DFT results

formula & space group & functional & computed bandgap energy [eV] \\
\hline
LiLaTi2O6 & R32 & r2SCAN meta-GGA & 2.69 \\
LiZrRhPb & P4mm, no. 99 & r2SCAN meta-GGA & 0.00 \\